TaN deposited on InAlAs2(001)
functional: r2SCAN with HSE06 band edges
remark: this method failed a lab check: a barrier's change between two contacts on one III–V crystal; this method failed a lab check: a barrier's change between two nitrides or other such compounds on Si or Ge
ΦBn: 0.858 eV
ΦBp: 0.502 eV

Ir(111)/ZrO2-terminated BaZrO3(001) (cubic perovskite structure) interface
functional: r2SCAN+rVV10 with HSE06 band edges
ΦBn: 2.29 eV

Fm-3m Pt(100) on Pnma Ca2SiO4(100)
functional: r2SCAN+rVV10 with HSE06 band edges
remark: this method failed a lab check: a barrier's change between two metals on one substrate
ΦBn: 3.25 eV
ΦBp: 2.68 eV

P6/mmm TiB2(0001)/F-43m GaP(110) contact
functional: r2SCAN+rVV10 with HSE06 band edges
remark: this method failed a lab check: a barrier's change between two metals on one substrate
ΦBn: 1.05 eV
ΦBp: 1.16 eV

Pm-3m ScPd3(110) on Fm-3m ThO2(110)
functional: r2SCAN+rVV10 with HSE06 band edges
remark: this method failed a lab check: a barrier's change between two metals on one substrate
ΦBn: 1.77 eV
ΦBp: 4.26 eV

Fm-3m Rh(110)/Pnnm InS(100) contact
functional: r2SCAN+rVV10 with HSE06 band edges
remark: this method failed a lab check: a barrier's change between two metals on one substrate
ΦBn: 0.711 eV
ΦBp: 1.18 eV

P41212 Ti5Si4(100) on F-43m AlSb(110)
functional: r2SCAN+rVV10 with HSE06 band edges
remark: this method failed a lab check: a barrier's change between two metals on one substrate
ΦBn: 1.19 eV
ΦBp: 0.360 eV

Im-3m Ta(100)/Pnma BeAl2O4(100) contact
functional: r2SCAN+rVV10 with HSE06 band edges
remark: this method failed a lab check: a barrier's change between two metals on one substrate
ΦBn: 3.78 eV
ΦBp: 4.63 eV